| Crystal | Space group | Case | Theory | Remark | Result |
|---|---|---|---|---|---|
| monoclinic tungsten chromium silicide WCrSi₄ | C2/m, #12 | - | PBEsol | - | density of states N(E) averaged over approximately E_F ± 0.2 eV 0.127 states/eV per atom; Hill-averaged shear modulus G_H 187.7 GPa; VRH Young's modulus 438.0 GPa; Poisson's ratio (Voigt–Reuss–Hill average) 0.167; speed of sound (longitudinal, polycrystalline) 7.819 km/s; v_t (polycrystal) 4.945 km/s |
| hexagonal Rb₃As (0001) | - | 21.8 Å film | LDA | doubtful | density of states N(E) averaged over approximately E_F ± 0.2 eV 0.146 states/eV per atom |
| rock-salt NiO | - | - | optB86b-vdW | doubtful | density of states N(E) averaged over approximately E_F ± 0.2 eV 0.880 states/eV per atom; Fermi-surface average of v_F 4.269 10⁵ m/s |
| 2H-NbS₂ | P6₃/mmc, #194 | atomically thin sheet, 3 layers | vdW-DF-C09 | - | density of states N(E) averaged over approximately E_F ± 0.2 eV 0.859 states/eV per atom |
| fluorite-type AuGa₂ (110) | - | 6.6 Å film | PBE+D3 | doubtful | density of states N(E) averaged over approximately E_F ± 0.2 eV 0.375 states/eV per atom |
| trigonal Pb₃Si₂C₃ | P3m1, #156 | atomically thin sheet, 1 layer | rev-vdW-DF2 | - | density of states N(E) averaged over approximately E_F ± 0.2 eV 0.208 states/eV per atom |
| LiAg2 | P-3m1 | (0001) surface, 13.7 Å film | PBEsol | - | density of states N(E) averaged over approximately E_F ± 0.2 eV 0.295 states/eV per atom |
| Mo (110) | - | 6.7 Å film | PBEsol | - | density of states N(E) averaged over approximately E_F ± 0.2 eV 1.041 states/eV per atom |